Calculated properties

crystal & symmetry & functional & calculated direct gap Eg^dir [eV] & mass density [g/cm^3] \\
\hline
Br₆PoRu & No. 163 & HSE06+D3 & 1.89 & 5.65 \\